- second activated complex in the rupture of the Si–N bond of Si(NH2)3–NH2 (a cluster mimicking silicon nitride) by OH⁻ in aqueous medium, 2 further explicit waters, etchant at 1 mol/L, associative path; at this point: H transfer: ωB97M-V/SMD//B3LYP-D4 Si(central)–N(leaving) Wiberg index 0.51, intrinsic atomic orbital partial charge on the central silicon atom 1.70 e, IAO partial charge of the leaving nitrogen atom -0.91 e